{"compound": "Ta5W2", "space_group": "R-3m", "method": "HSE", "computed energy gap [eV]": 0.00}
{"compound": "Pt5Pd3", "space_group": "P4/mmm", "system": "(110) surface, 7.8 Å film", "method": "optB88-vdW", "computed energy gap [eV]": 0.00}